Calculations on a surface W atom (bonded to H and 10 W; level with the adsorbate-free surface's top heavy atom) beside intact adsorbed ZrCp(NMe2)3 on clean W(110) surface (adsorbate coverage of 0.88 per nm²) with r2SCAN+rVV10 (remark: partly dissociated, with a bond stretched by over 18%) yield a r(W-H) of 2.22 Å, a minimum W–W bond length of 2.68 Å and a W-W bond length (max) of 3.20 Å.